Crystal & System & Theory & Remark & Dissolution energy at the most favourable site (referenced to the free gas, negative for binding, 5-cell median) [eV] \\
\hline
amorphous SiO2 & one N2 molecule & PBE0-D3(BJ) on r²SCAN+rVV10 geometries & not checked against measurements; a learned potential made the glass & -0.27 \\
non-crystalline SiCN hydrogenated to 39 at.% H (cell formula Si$_{36}$N$_{22}$C$_{28}$H$_{54}$) & one CO molecule & rev-vdW-DF2 on r²SCAN+rVV10 geometries & not checked against measurements; the glass is a bond-switching model; for the intact gas, which may also react with the glass & -0.29 \\